Relaxed structures from a DFT study of Ta at the Σ9 (221)[1-10] symmetric tilt grain boundary in fcc Rh

They can include metastable forms and reference structures, such as a clean host or a free molecule. Learned potentials proposed many of the starting structures, and made any amorphous part.

A periodic cell (Rh151Ta), relaxed in r2SCAN with the first 24 atoms held:
152
Lattice="5.3749 8.0623 0 -5.3749 8.0623 0 0 0 24.6096" pbc="T T T"
Rh 0.672 2.05 0.546
Rh -2.016 10.112 0.546
Rh 0.672 10.112 0.546
Rh 3.359 10.112 0.546
Rh -0.672 4.211 1.101
Rh 2.016 4.21 1.101
Rh -0.672 12.273 1.101
Rh 2.016 12.273 1.101
Rh -2.016 6.545 1.684
Rh 0.672 6.545 1.684
Rh 3.359 6.545 1.684
Rh 0.672 14.607 1.684
Rh -0.672 2.514 22.925
Rh -3.359 10.576 22.925
Rh -0.672 10.576 22.925
Rh 2.016 10.576 22.925
Rh -4.703 8.241 23.508
Rh -2.016 8.241 23.508
Rh 0.672 8.241 23.508
Rh 3.359 8.241 23.508
Rh -3.359 6.081 24.064
Rh -0.672 6.081 24.064
Rh 2.016 6.081 24.064
Rh -0.672 14.143 24.064
Rh -3.361 8.728 2.362
Rh -0.672 8.729 2.362
Rh 2.014 8.728 2.361
Rh 4.702 8.728 2.361
Rh 0.67 2.917 3.01
Rh -2.016 10.979 3.011
Rh 0.671 10.979 3.009
Rh 3.358 10.978 3.01
Rh -3.36 5.164 3.604
Rh -0.672 5.164 3.604
Rh 2.017 5.163 3.605
Rh -0.674 13.225 3.606
Rh -4.707 7.387 4.242
Rh -2.017 7.384 4.248
Rh 0.671 7.387 4.242
Rh 3.357 7.388 4.243
Rh -0.673 1.564 4.9
Rh -3.362 9.626 4.898
Rh -0.672 9.626 4.899
Rh 2.014 9.626 4.9
Rh -2.015 3.822 5.514
Rh 0.673 3.822 5.509
Rh -2.015 11.882 5.519
Rh 0.671 11.884 5.51
Rh -3.363 6.043 6.146
Rh -0.67 6.043 6.146
Rh 2.018 6.044 6.145
Rh -0.675 14.107 6.145
Rh -4.704 8.263 6.785
Rh -2.017 8.255 6.762
Rh 0.669 8.263 6.785
Rh 3.357 8.262 6.783
Rh -0.67 2.462 7.396
Rh -3.358 10.522 7.396
Rh -0.673 10.522 7.397
Rh 2.014 10.524 7.396
Rh 0.661 4.716 8.028
Rh 0.684 12.779 8.029
Rh -2.015 4.709 8.051
Rh -2.016 12.759 8.057
Rh -3.359 6.922 8.703
Rh -0.674 6.922 8.702
Rh 2.014 6.913 8.698
Rh -0.672 14.975 8.698
Rh 0.675 1.107 9.289
Rh -2.015 9.165 9.293
Rh 0.669 9.17 9.289
Rh 3.359 9.172 9.286
Rh 2.004 3.349 9.941
Rh -0.676 3.366 9.92
Rh -0.663 11.411 9.942
Rh 2.018 11.427 9.92
Rh 0.685 5.519 10.623
Rh 3.357 5.518 10.648
Rh -2.017 5.551 10.62
Rh 0.655 13.582 10.623
Rh -3.368 7.91 11.217
Rh -0.664 7.907 11.216
Rh 2.019 7.875 11.191
Rh 4.699 7.874 11.19
Rh 0.635 1.988 11.745
Rh 0.704 10.05 11.746
Rh 3.357 10.046 11.755
Ta -2.018 10.076 11.786
Rh -3.359 6.014 12.846
Rh -0.679 6.014 12.846
Rh 2 6.039 12.864
Rh -0.664 14.101 12.864
Rh -2.018 3.858 13.408
Rh 0.674 3.862 13.406
Rh 0.666 11.925 13.407
Rh -2.018 11.961 13.401
Rh -0.678 1.523 13.99
Rh -3.389 9.582 13.976
Rh -0.65 9.581 13.975
Rh 2.014 9.585 13.99
Rh -4.7 7.4 14.676
Rh -2.017 7.401 14.669
Rh 0.665 7.401 14.677
Rh 3.357 7.404 14.68
Rh -3.359 5.149 15.318
Rh -0.674 5.149 15.317
Rh 2.007 5.162 15.347
Rh -0.665 13.226 15.346
Rh 0.672 2.911 15.922
Rh -2.017 10.967 15.906
Rh 0.668 10.973 15.921
Rh 3.358 10.964 15.918
Rh -3.353 8.744 16.556
Rh -0.68 8.744 16.558
Rh 2.011 8.744 16.555
Rh 4.706 8.744 16.554
Rh -2.016 6.501 17.208
Rh 0.669 6.502 17.215
Rh 3.359 6.503 17.219
Rh 0.674 14.565 17.215
Rh -0.676 4.24 17.826
Rh 2.014 4.237 17.83
Rh -0.676 12.3 17.83
Rh 2.014 12.302 17.826
Rh 0.671 2.021 18.461
Rh -2.017 10.083 18.461
Rh 0.669 10.083 18.461
Rh 3.358 10.082 18.459
Rh -3.36 7.862 19.093
Rh -0.671 7.862 19.094
Rh 2.015 7.865 19.096
Rh 4.703 7.865 19.096
Rh -2.018 5.6 19.704
Rh 0.67 5.602 19.709
Rh 3.357 5.602 19.71
Rh 0.669 13.664 19.709
Rh -0.674 3.362 20.367
Rh 2.013 3.362 20.369
Rh -0.674 11.425 20.369
Rh 2.013 11.424 20.367
Rh 0.671 1.137 21.001
Rh -2.017 9.2 21.001
Rh 0.67 9.199 21.001
Rh 3.358 9.2 20.999
Rh -3.361 6.951 21.596
Rh -0.674 6.951 21.596
Rh 2.014 6.952 21.598
Rh -0.673 15.014 21.599
Rh -2.017 4.701 22.245
Rh 0.67 4.701 22.248
Rh -2.017 12.763 22.248
Rh 0.67 12.763 22.248

A slab (Rh151Ta, net moment 5.9 μB), relaxed in r2SCAN with the first 24 atoms held:
152
Lattice="5.3749 8.0623 0 -5.3749 8.0623 0 0 0 36.47" pbc="T T F"
Rh -0.674 2.498 16.539
Rh -3.361 10.56 16.539
Rh -0.673 10.56 16.539
Rh 2.014 10.56 16.539
Rh -4.705 8.234 17.149
Rh -2.017 8.234 17.149
Rh 0.67 8.234 17.149
Rh 3.358 8.234 17.149
Rh -3.361 6.07 17.683
Rh -0.674 6.07 17.683
Rh 2.014 6.069 17.683
Rh -0.673 14.132 17.683
Rh 0.67 2.067 18.78
Rh -2.017 10.13 18.78
Rh 0.67 10.13 18.78
Rh 3.358 10.13 18.78
Rh -0.674 4.225 19.342
Rh 2.014 4.225 19.342
Rh -0.673 12.287 19.342
Rh 2.014 12.287 19.342
Rh -2.017 6.571 19.915
Rh 0.67 6.571 19.915
Rh 3.358 6.571 19.915
Rh 0.67 14.633 19.915
Rh -3.365 5.971 6.501
Rh -0.677 5.971 6.501
Rh 2.01 5.971 6.501
Rh -0.677 14.033 6.501
Rh -2.021 3.79 7.076
Rh 0.666 3.79 7.076
Rh -2.021 11.852 7.076
Rh 0.666 11.852 7.076
Rh -0.677 1.584 7.682
Rh -3.365 9.647 7.682
Rh -0.677 9.647 7.682
Rh 2.01 9.647 7.682
Rh -4.706 7.411 8.237
Rh -2.019 7.411 8.237
Rh 0.669 7.411 8.237
Rh 3.356 7.411 8.237
Rh -3.36 5.15 8.934
Rh -0.673 5.15 8.934
Rh 2.014 5.15 8.934
Rh -0.673 13.212 8.934
Rh 0.671 2.882 9.569
Rh -2.016 10.944 9.569
Rh 0.671 10.944 9.569
Rh 3.359 10.944 9.569
Rh -3.36 8.699 10.166
Rh -0.673 8.699 10.166
Rh 2.014 8.699 10.166
Rh 4.702 8.699 10.166
Rh -2.017 6.474 10.823
Rh 0.67 6.474 10.823
Rh 3.357 6.474 10.823
Rh 0.67 14.536 10.823
Rh -0.675 4.231 11.431
Rh 2.013 4.231 11.431
Rh -0.675 12.294 11.431
Rh 2.013 12.294 11.431
Rh 0.669 2.007 12.081
Rh -2.018 10.069 12.082
Rh 0.669 10.069 12.082
Rh 3.357 10.069 12.081
Rh -3.361 7.854 12.703
Rh -0.674 7.854 12.704
Rh 2.014 7.854 12.704
Rh 4.701 7.854 12.703
Rh -2.018 5.595 13.331
Rh 0.67 5.595 13.331
Rh 3.357 5.595 13.331
Rh 0.67 13.658 13.331
Rh -0.675 3.348 13.989
Rh 2.012 3.347 13.989
Rh -0.675 11.41 13.988
Rh 2.012 11.41 13.989
Rh 0.669 1.122 14.62
Rh -2.018 9.184 14.62
Rh 0.669 9.184 14.62
Rh 3.357 9.184 14.62
Rh -3.362 6.948 15.224
Rh -0.675 6.948 15.224
Rh 2.013 6.948 15.224
Rh -0.675 15.011 15.224
Rh -2.019 4.691 15.861
Rh 0.669 4.691 15.861
Rh -2.018 12.753 15.861
Rh 0.668 12.753 15.861
Rh -3.363 8.751 20.601
Rh -0.675 8.754 20.609
Rh 2.013 8.751 20.6
Rh 4.7 8.754 20.611
Rh 0.668 2.947 21.248
Rh 3.357 11.009 21.248
Rh -2.021 11.005 21.254
Rh 0.671 11.005 21.254
Rh -0.675 5.19 21.85
Rh -0.674 13.247 21.825
Rh -3.363 5.19 21.852
Rh 2.014 5.189 21.852
Rh -4.709 7.411 22.484
Rh -2.02 7.412 22.482
Rh 0.671 7.411 22.482
Rh 3.359 7.411 22.483
Rh -0.674 1.592 23.142
Rh -3.353 9.665 23.121
Rh -0.673 9.656 23.148
Rh 2.006 9.664 23.121
Rh -2.02 3.853 23.769
Rh 0.673 3.852 23.768
Rh -2.015 11.918 23.773
Rh 0.668 11.917 23.772
Rh -3.368 6.07 24.391
Rh -0.674 6.071 24.395
Rh 2.019 6.069 24.391
Rh -0.674 14.14 24.396
Rh -4.708 8.293 25.04
Rh -2.02 8.287 25.044
Rh 0.671 8.287 25.044
Rh 3.36 8.292 25.039
Rh -3.374 10.511 25.643
Rh 2.026 10.511 25.643
Rh -0.674 2.472 25.651
Rh -0.673 10.534 25.652
Rh -2.021 4.701 26.304
Rh 0.675 4.7 26.304
Rh -2.011 12.769 26.306
Rh 0.665 12.768 26.307
Rh -3.373 6.948 26.911
Rh -0.672 6.948 26.907
Rh 2.029 6.946 26.91
Ta -0.673 14.996 26.996
Rh 0.668 1.146 27.546
Rh -2.019 9.223 27.537
Rh 0.673 9.222 27.537
Rh 3.362 9.209 27.547
Rh -0.675 3.421 28.223
Rh 2.024 3.438 28.235
Rh -0.675 11.488 28.24
Rh 2.002 11.5 28.237
Rh 3.349 5.643 28.84
Rh -2.01 5.657 28.791
Rh 0.657 5.656 28.79
Rh 0.675 13.705 28.84
Rh -3.371 7.865 29.408
Rh -0.677 7.861 29.388
Rh 2.019 7.865 29.407
Rh 4.699 7.868 29.431
Rh 0.681 2.017 29.971
Rh -2.02 10.045 29.967
Rh 0.665 10.045 29.967
Rh 3.342 10.079 29.97

A slab (Rh151Ta, net moment 4.7 μB), relaxed in r2SCAN with the first 24 atoms held:
152
Lattice="5.3749 8.0623 0 -5.3749 8.0623 0 0 0 36.47" pbc="T T F"
Rh -0.674 2.498 16.539
Rh -3.361 10.56 16.539
Rh -0.673 10.56 16.539
Rh 2.014 10.56 16.539
Rh -4.705 8.234 17.149
Rh -2.017 8.234 17.149
Rh 0.67 8.234 17.149
Rh 3.358 8.234 17.149
Rh -3.361 6.07 17.683
Rh -0.674 6.07 17.683
Rh 2.014 6.069 17.683
Rh -0.673 14.132 17.683
Rh 0.67 2.067 18.78
Rh -2.017 10.13 18.78
Rh 0.67 10.13 18.78
Rh 3.358 10.13 18.78
Rh -0.674 4.225 19.342
Rh 2.014 4.225 19.342
Rh -0.673 12.287 19.342
Rh 2.014 12.287 19.342
Rh -2.017 6.571 19.915
Rh 0.67 6.571 19.915
Rh 3.358 6.571 19.915
Rh 0.67 14.633 19.915
Rh -3.365 5.971 6.501
Rh -0.677 5.971 6.501
Rh 2.01 5.971 6.501
Rh -0.677 14.034 6.501
Rh -2.021 3.79 7.076
Rh 0.666 3.79 7.076
Rh -2.021 11.852 7.076
Rh 0.666 11.852 7.076
Rh -0.677 1.584 7.683
Rh -3.365 9.647 7.683
Rh -0.677 9.646 7.683
Rh 2.01 9.647 7.683
Rh -4.706 7.411 8.237
Rh -2.019 7.411 8.237
Rh 0.669 7.411 8.237
Rh 3.356 7.411 8.237
Rh -3.36 5.15 8.934
Rh -0.673 5.15 8.934
Rh 2.014 5.15 8.934
Rh -0.673 13.212 8.934
Rh 0.671 2.882 9.569
Rh -2.016 10.944 9.569
Rh 0.671 10.944 9.569
Rh 3.359 10.944 9.569
Rh -3.36 8.699 10.166
Rh -0.673 8.699 10.166
Rh 2.014 8.699 10.166
Rh 4.702 8.699 10.166
Rh -2.017 6.474 10.823
Rh 0.67 6.474 10.823
Rh 3.357 6.474 10.823
Rh 0.67 14.536 10.823
Rh -0.675 4.231 11.431
Rh 2.013 4.231 11.431
Rh -0.675 12.294 11.431
Rh 2.013 12.294 11.432
Rh 0.669 2.007 12.082
Rh -2.018 10.069 12.082
Rh 0.669 10.069 12.082
Rh 3.357 10.069 12.082
Rh -3.361 7.854 12.704
Rh -0.674 7.854 12.704
Rh 2.014 7.854 12.704
Rh 4.701 7.854 12.704
Rh -2.018 5.595 13.331
Rh 0.67 5.595 13.331
Rh 3.357 5.595 13.331
Rh 0.67 13.658 13.331
Rh -0.675 3.347 13.989
Rh 2.012 3.348 13.989
Rh -0.675 11.41 13.989
Rh 2.012 11.41 13.989
Rh 0.669 1.122 14.62
Rh -2.018 9.185 14.62
Rh 0.669 9.184 14.62
Rh 3.356 9.184 14.62
Rh -3.363 6.948 15.224
Rh -0.675 6.948 15.224
Rh 2.012 6.948 15.224
Rh -0.675 15.01 15.224
Rh -2.019 4.691 15.862
Rh 0.669 4.69 15.861
Rh -2.019 12.753 15.861
Rh 0.668 12.753 15.861
Rh -3.364 8.754 20.605
Rh -0.674 8.754 20.605
Rh 2.012 8.754 20.608
Rh 4.7 8.754 20.609
Rh 0.67 2.942 21.248
Rh 0.668 11.004 21.249
Rh -2.019 11.005 21.253
Rh 3.356 11.005 21.253
Rh -3.363 5.187 21.85
Rh -0.673 5.188 21.849
Rh 2.016 5.189 21.845
Rh -0.677 13.252 21.845
Rh -4.706 7.411 22.482
Rh -2.019 7.403 22.461
Rh 0.668 7.412 22.482
Rh 3.355 7.41 22.481
Rh -0.672 1.594 23.145
Rh -3.36 9.657 23.141
Rh -0.675 9.657 23.141
Rh 2.012 9.656 23.144
Rh 0.658 3.867 23.745
Rh 0.683 11.93 23.745
Rh -2.017 3.857 23.77
Rh -2.018 11.914 23.767
Rh -3.359 6.072 24.397
Rh -0.677 6.07 24.396
Rh 2.009 6.068 24.391
Rh -0.671 14.129 24.391
Rh -4.7 8.294 25.043
Rh -2.018 8.3 25.032
Rh 0.662 8.294 25.044
Rh 3.357 8.292 25.049
Rh 2.013 10.531 25.65
Rh -0.673 2.469 25.651
Rh -3.358 10.533 25.65
Rh -0.677 10.533 25.65
Rh -2.018 4.699 26.308
Rh 0.682 4.674 26.297
Rh 0.659 12.736 26.297
Rh -2.017 12.757 26.305
Rh 2.008 6.938 26.905
Rh -3.352 6.955 26.912
Rh -0.68 6.954 26.911
Rh -0.667 14.999 26.906
Rh 0.684 1.148 27.547
Rh 0.657 9.211 27.546
Rh 3.358 9.215 27.538
Ta -2.018 9.195 27.626
Rh -0.673 3.419 28.226
Rh 2.011 3.406 28.237
Rh -0.673 11.466 28.234
Rh 2.01 11.483 28.227
Rh 3.355 5.647 28.781
Rh -2.02 5.653 28.804
Rh 0.656 5.668 28.792
Rh 0.678 13.73 28.793
Rh -3.368 7.845 29.433
Rh -0.673 7.845 29.433
Rh 2.03 7.852 29.395
Rh 4.679 7.85 29.395
Rh 0.667 1.975 29.973
Rh 0.666 10.037 29.973
Rh 3.354 10.039 29.96
Rh -2.02 10.055 30.025

A slab (Rh151Ta, net moment 5.6 μB), relaxed in r2SCAN with the first 24 atoms held:
152
Lattice="5.3749 8.0623 0 -5.3749 8.0623 0 0 0 36.47" pbc="T T F"
Rh -0.674 2.498 16.539
Rh -3.361 10.56 16.539
Rh -0.673 10.56 16.539
Rh 2.014 10.56 16.539
Rh -4.705 8.234 17.149
Rh -2.017 8.234 17.149
Rh 0.67 8.234 17.149
Rh 3.358 8.234 17.149
Rh -3.361 6.07 17.683
Rh -0.674 6.07 17.683
Rh 2.014 6.069 17.683
Rh -0.673 14.132 17.683
Rh 0.67 2.067 18.78
Rh -2.017 10.13 18.78
Rh 0.67 10.13 18.78
Rh 3.358 10.13 18.78
Rh -0.674 4.225 19.342
Rh 2.014 4.225 19.342
Rh -0.673 12.287 19.342
Rh 2.014 12.287 19.342
Rh -2.017 6.571 19.915
Rh 0.67 6.571 19.915
Rh 3.358 6.571 19.915
Rh 0.67 14.633 19.915
Rh -3.365 5.971 6.501
Rh -0.677 5.971 6.501
Rh 2.01 5.971 6.501
Rh -0.677 14.033 6.501
Rh -2.021 3.79 7.076
Rh 0.666 3.79 7.076
Rh -2.021 11.852 7.076
Rh 0.666 11.852 7.076
Rh -0.677 1.584 7.682
Rh -3.365 9.647 7.682
Rh -0.677 9.647 7.682
Rh 2.01 9.647 7.682
Rh -4.706 7.411 8.237
Rh -2.019 7.411 8.237
Rh 0.669 7.411 8.237
Rh 3.356 7.411 8.237
Rh -3.361 5.15 8.933
Rh -0.673 5.15 8.934
Rh 2.014 5.15 8.934
Rh -0.673 13.212 8.934
Rh 0.671 2.882 9.569
Rh -2.016 10.944 9.569
Rh 0.671 10.944 9.569
Rh 3.359 10.944 9.569
Rh -3.36 8.699 10.166
Rh -0.673 8.699 10.166
Rh 2.014 8.699 10.166
Rh 4.702 8.699 10.166
Rh -2.017 6.474 10.822
Rh 0.67 6.474 10.823
Rh 3.357 6.474 10.822
Rh 0.67 14.536 10.823
Rh -0.675 4.231 11.431
Rh 2.013 4.231 11.431
Rh -0.675 12.294 11.431
Rh 2.013 12.294 11.431
Rh 0.669 2.007 12.081
Rh -2.018 10.069 12.081
Rh 0.669 10.069 12.081
Rh 3.357 10.069 12.082
Rh -3.361 7.854 12.704
Rh -0.674 7.854 12.704
Rh 2.014 7.854 12.704
Rh 4.701 7.854 12.704
Rh -2.018 5.595 13.331
Rh 0.67 5.595 13.331
Rh 3.357 5.595 13.331
Rh 0.67 13.658 13.331
Rh -0.675 3.347 13.989
Rh 2.012 3.347 13.989
Rh -0.675 11.409 13.989
Rh 2.012 11.41 13.989
Rh 0.669 1.122 14.62
Rh -2.019 9.184 14.62
Rh 0.669 9.184 14.62
Rh 3.356 9.184 14.62
Rh -3.362 6.948 15.224
Rh -0.675 6.948 15.224
Rh 2.012 6.948 15.224
Rh -0.675 15.01 15.224
Rh -2.019 4.691 15.861
Rh 0.668 4.691 15.861
Rh -2.019 12.753 15.861
Rh 0.669 12.753 15.861
Rh -3.362 8.754 20.607
Rh -0.675 8.751 20.611
Rh 2.012 8.755 20.607
Rh 4.7 8.755 20.608
Rh 0.669 2.946 21.252
Rh -2.018 11.007 21.252
Rh 0.669 11.006 21.252
Rh 3.356 11.009 21.252
Rh -3.364 5.187 21.847
Rh 2.015 5.188 21.847
Rh -0.674 5.19 21.851
Rh -0.674 13.249 21.854
Rh -4.708 7.412 22.477
Rh -2.022 7.411 22.483
Rh 0.672 7.412 22.483
Rh 3.358 7.412 22.478
Rh -0.674 1.595 23.142
Rh -0.675 9.644 23.123
Rh -3.36 9.659 23.146
Rh 2.012 9.659 23.146
Rh -2.018 3.858 23.767
Rh 0.672 3.857 23.768
Rh -2.016 11.914 23.77
Rh 0.669 11.914 23.77
Rh -3.352 6.083 24.373
Rh -0.674 6.077 24.395
Rh 2.003 6.084 24.372
Rh -0.674 14.131 24.39
Rh -4.704 8.291 25.045
Rh -2.017 8.302 25.047
Rh 0.667 8.301 25.047
Rh 3.354 8.291 25.046
Rh -0.673 2.475 25.653
Rh -3.361 10.54 25.654
Rh 2.014 10.541 25.655
Rh -0.673 10.552 25.668
Rh -2.016 4.704 26.303
Rh 0.671 4.704 26.304
Rh -2.014 12.759 26.314
Rh 0.668 12.759 26.313
Rh -3.367 6.928 26.898
Rh -0.672 6.944 26.914
Rh 2.021 6.928 26.897
Rh -0.673 14.997 26.911
Rh 0.672 1.146 27.544
Rh -2.014 9.228 27.55
Rh 0.667 9.228 27.548
Rh 3.357 9.209 27.543
Rh -0.675 3.42 28.236
Rh 1.996 3.412 28.236
Rh 2.03 11.476 28.235
Ta -0.675 11.449 28.289
Rh 3.365 5.647 28.804
Rh -2.031 5.658 28.79
Rh 0.679 5.658 28.789
Rh 0.656 13.707 28.804
Rh -3.361 7.866 29.402
Rh -0.676 7.868 29.407
Rh 2.008 7.867 29.403
Rh 4.698 7.852 29.396
Rh 0.66 1.98 29.973
Rh -2.008 10.045 30.018
Rh 0.656 10.045 30.016
Rh 3.364 10.043 29.972
